{"formula": "amorphous SiO2 with 4.1 OH per 100 Å² of surface", "case": "reaction W(CO)6 → W(CO)5* + CO at a full inhibitor layer of (dimethylamino)trimethylsilane (bound by SiMe3(NMe2) + H* → SiC3H9* + C2H7N; 2.8 per nm²), less one molecule per cell,, 1.45 nm² periodic slab, gas held at 10 Pa", "xc": "transition-state theory on HSE06-D3(BJ)//r2SCAN+rVV10", "remark": "not checked against measurements; one patch of a glass that a learned potential made; the slab has a lower form; with estimated vibrations", "Arrhenius activation energy of the reaction from the adsorbed state (250 °C) [eV]": 1.69, "log10 of the rate constant of the reaction from the adsorbed state in s⁻¹ (250 °C)": -4.1, "log10 of the reverse rate constant in s⁻¹ (250 °C)": 8.1, "Arrhenius activation energy of desorption of the gaseous product (250 °C) [eV]": 0.08, "log10 of the rate constant of desorption of the gaseous product in s⁻¹ (250 °C)": 12.9, "log10 of the reaction probability per collision (250 °C)": -14.9}